Crystal, Symmetry, Method, Reflectance (450 nm) [%], Reflectance (550 nm) [%], Reflectance (633 nm) [%], Reflectance (650 nm) [%]
Sr-Rh-Sn compound SrRh4Sn6, "I-42m, tetragonal", r²SCAN, 54, 52, 52, 51
Hf-Zr compound Hf15Zr, "P-6m2, hexagonal", r²SCAN, 57, 59, 53, 53